Simulation summary

Formula & Space group & Case & Method & Remark & Result \\
\hline
Ba$_2$Rh & P4$_2$/mnm & - & r2SCAN+SOC & - & electronic DOS in a window of about ±0.2 eV centered on the Fermi energy 1.021 states/eV per atom \\
α-ZrSi & Pnma & - & DFT (LDA) & - & electronic DOS in a window of about ±0.2 eV centered on the Fermi energy 0.270 states/eV per atom \\
Sr2ZnO2I2 & C2/m & Se substituting for I, 1 in 12 & N12 & - & net μ$_{spin}$ per cell 1.002 μB; largest on-site spin moment 0.390 μB \\
WCo2Ni & P4/mmm & neutral Co vacancy, 32-atom cell, from the pure elements & optB88-vdW & doubtful: it includes the strain energy of another functional's geometry & formation energy 1.85 eV \\
TiSiNbGe$_3$ & C2 & (100) slab, 8.6 Å thick & DFT-HSE06 & - & electronic DOS in a window of about ±0.2 eV centered on the Fermi energy 0.418 states/eV per atom \\
Hf2Zr3C5 & C2/m & - & SevenNet-0 (machine-learned potential) & - & lowest optical phonon frequency at Γ (imaginary shown as negative) 114.8 cm⁻¹ \\
tetradymite-type Sb2SeTe2 & R-3m & Ge substituting for Se, 1 in 7 & rVV10 & - & substitution energy 1.81 eV \\
Sn2Si5Ge7 & I-4m2 & - & GFN1-xTB (tight binding) & - & computed E$_{gap}$ (HOMO-LUMO) 0.156 eV \\
Li$_3$SbNi$_2$O$_6$ & C2/m & (010) slab, 8.9 Å thick & HISS & - & largest on-site spin moment 1.751 μB \\
Ir$_5$Rh & Amm2 & (110) slab, 3.5 Å thick & DFT-HSE06 & - & workfunction 4.91 eV \\
La2TiIr4Ge3 & P-4m2 & neutral Ir vacancy (site 2 of 3), 30-atom cell & DFT-HSE06 & - & electronic DOS in a window of about ±0.4 eV centered on the Fermi energy 0.519 states/eV per atom \\
PbCdSTe & R3m & (11$\bar{2}$0) slab, 8.4 Å thick & HSE06@PBE & - & E$_{vac}$ − E$_{VBM}$ 5.29 eV \\
BaFeRhP2 & I-4m2 & - & DFT-PBEsol & - & compression modulus 100 GPa \\
Cu$_2$CdGeS$_3$Se & Cm & (010) slab, 7.8 Å thick & DFT-PBEsol & - & specific surface energy 0.59 J m-2 \\
Cu$_4$Sn$_3$Pb$_5$ & P$\bar{4}$3m & - & r2SCAN+SOC & - & formation enthalpy 0.17 eV per atom \\
Li$_2$MgCoF$_6$ & R3 & Li-site Pb (6-fold site), 1 in every 8 substituted & DFT-r2SCAN & - & unit-cell edge length a 5.208 Å; length of lattice vector c 13.78 Å; doped-site bond distance d$_{avg}$, averaged over the 6 nearest neighbours 2.498 Å; atomic volume change ΔΩ/Ω$_0$ 7.065 % \\
Ga$_3$AlBAs$_5$ & Imm2 & Al-site Pb, 1 in every 5 substituted & DFT-HSE06 & doubtful: the k-mesh, or the interpolation on it, may be too coarse & computed largest gap near E$_F$ 1.083 eV \\
Zr2Pt2GaSb & I-42d & - & PET-OMAD-S (machine-learned potential) & - & lowest optical phonon frequency at Γ (imaginary shown as negative) 97.64 cm⁻¹ \\
Sc$_3$Pt$_2$Ag$_3$ & P$\bar{6}$2m & (10$\bar{1}$0) slab, 6.3 Å thick & SG4 & doubtful: it includes the strain energy of another functional's geometry & specific surface energy 1.89 J m-2 \\
RuNi$_3$Si$_8$ & Fmmm & neutral vacant Si site (site 1 of 2), 24-site supercell & optB88-vdW & - & electronic DOS in a window of about ±0.4 eV centered on the Fermi energy 0.318 states/eV per atom \\
ordered MgSe$_{0.5}$Te$_{0.5}$ & R3m & (11$\bar{2}$0) slab, 10.9 Å thick & DFT-HSE06 & - & avg. NN distance r$_{NN}$ 2.590 Å; geometric slab thickness excluding atomic radii 9.458 Å; shortest interatomic contact 2.489 Å \\
La$_2$GeI$_2$ & R$\bar{3}$m & 2D sheet, 2-layer & DFT-HSE06 & - & computed direct gap E$_g$,dir 0.791 eV \\
TiNb$_2$Mn$_3$ & P4/mmm & - & AM05 & - & electronic DOS in a window of about ±0.2 eV centered on the Fermi energy 0.735 states/eV per atom; largest on-site spin moment 0.003 μB \\
Au$_8$CuGe$_2$ & C2/m & (010) slab, 10.6 Å thick & HISS & - & electronic DOS in a window of about ±0.2 eV centered on the Fermi energy 0.277 states/eV per atom \\